monoclinic AgCoF6Ni (No. 15) by r²SCAN+U → F 2p PDOS per atom integrated over occupied states 5.7, band center ε_2p − E_VBM of occupied F states -4.33 eV
trigonal Cu2FeGaO4 (No. 164) by r²SCAN+U → E_form -1.4 eV per atom
C5H9N3 (P21/c) by r²SCAN+rVV10 → G 9.3 GPa, tensile modulus 23.2 GPa, Poisson's ratio (μ) 0.25, density 1.48 g cm⁻³, bulk modulus (K) 14.8 GPa, elastic anisotropy (universal index) 2.0
rhombohedral Ga8In6Sn (No. 148) by r2SCAN → In 5s PDOS per atom integrated over occupied states 1.1, E_F-referenced center of mass of the occupied In 5s partial DOS -5.09 eV, In 5p PDOS per atom integrated over occupied states 1.7, E_F-referenced center of mass of the occupied In 5p partial DOS -3.72 eV, Ga 4s PDOS per atom integrated over occupied states 1.2, E_F-referenced center of mass of the occupied Ga 4s partial DOS -5.89 eV